1. silanol-terminated SiO2 (α-cristobalite, (101) face) with 4.9 single ≡Si–OH sites per nm², C atom (in C10H24N3W; bonded to 3 H and N; one of 2 alike) of the adsorbed product of the step O-H* + W(NtBu)2(NMe2)2 → O-W(NtBu)2(NMe2)* + HNMe2, coverage 0.61 per nm²: HSE06 ΔSCF on r2SCAN+rVV10 geometries (remark: not checked against measurements; the product may have lower forms) core-level C 1s binding-energy shift (relative to C bonded to 3 H and N in gaseous W(NtBu)2(NMe2)2) 0.36 eV